Computed values

| Crystal | Symmetry | System | Functional | Volume [Å³/atom] |
|---|---|---|---|---|
| Ni4In3 | I4/mmm | - | SOGGA11 | 16.7 |
| SrTlO6I | P312 | -2% uniaxial strain parallel to [1-100] | GGA-PBEsol | 15.2 |